Task: estimate the PBEsol result for Ba₃BeN₂O (P4/mmm).
Answer: elastic constant C13 43.87 GPa, elastic constant C33 149.8 GPa, elastic constant C44 5.91 GPa and Poisson's ratio νH in the Hill approximation 0.371

Task: estimate the rVV10 result for PbBi₂O₄ (R-3m).
Answer: elastic constant C13 36.83 GPa, elastic constant C33 76.26 GPa, elastic constant C44 15.29 GPa and Poisson's ratio νH in the Hill approximation 0.396